trigonal TaMoSSe3 [No. 164], 8 GPa
functional: BEEF-vdW
density of states within about 0.4 eV of the Fermi energy: 0.355 states/eV per atom

orthorhombic Sc6Ru3Pd2 [No. 71]
functional: PBEsol
density of states within about 0.4 eV of the Fermi energy: 0.513 states/eV per atom